Computed values

HISS run on interstitial Ga near the interface of a-SiO₂ on a-InGaZnO₄ (interface model 2), 0.5 Å into the amorphous InGaZnO4 from interface 2, bonded to 5 O at charge +3, bonded to 1 In + 3 O at charge +1 (remark: one site in one model; the glass itself may hold the carrier; includes a wider rearrangement of the stack; the defect moves or rebonds away from this site; not converged with the cell's size; its depth differs with its charge; the same calculation in HSE06 missed its lab check) finished: ε(+3/+1) − E_VBM, a-InGaZnO₄ = 3.40 eV